First-principles data

According to binary-encounter-Bethe (BEB) theory on Hartree-Fock orbitals with an ωB97M-V threshold, gaseous GeHFCl (name: chlorofluorogermyl radical) (remark: not checked against measurements) has an electron-impact ionization rate coefficient (Maxwellian electrons, kT = 2 eV) of 1.4e-16 m³/s, an electron-impact ionization rate coefficient (Maxwellian electrons, kT = 3 eV) of 1.2e-15 m³/s, an electron-impact ionization rate coefficient (Maxwellian electrons, kT = 5 eV) of 8.5e-15 m³/s and an electron-impact ionization rate coefficient (Maxwellian electrons, kT = 10 eV) of 4.7e-14 m³/s.
According to rev-vdW-DF2 on r2SCAN+rVV10 geometries, one CO molecule in amorphous SiOCN with 11 at.% H (Si40O40N18C10H14 model) (at one cell's bottleneck, in a ring of 8 Si, 1 C, 2 N and 5 O atoms, centred 2.18 Å from the nearest atom of the undisturbed glass, closest contact C to H 2.36 Å) (remark: not checked against measurements; the glass is a bond-switching model; for the intact gas, which may also react with the glass) has a barrier to permeation (highest point of the easiest path through the glass, relative to the free gas) of 0.31 eV and a barrier to diffusion (highest point of the easiest path through the glass, relative to the lowest site) of 0.60 eV.
According to r2SCAN, an O atom (bonded to 1 In, 1 Ga and 1 Zn; 2.68 Å from the defect) at an O vacancy holding two H (charge 0; as two H on metals; the missing O was bonded to 2 In and 1 Zn; nearest metals In at 2.1 Å, In at 2.5 Å, Zn at 2.5 Å, Zn at 2.6 Å and Zn at 3.7 Å) in amorphous InGaZnO4 of low density (4.75 g/cm³) (remark: such values missed their lab check; a learned potential made the glass) has a quadrupole coupling C_Q of ¹⁷O of 5.03 MHz and a field-gradient asymmetry η of 0.83.
According to optB88-vdW//rev-vdW-DF2, scission of surface-bound COH into surface-bound OH and a carbon adatom on W(110) (remark: not checked against measurements) has a reaction energy (each species adsorbed separately) of -1.24 eV.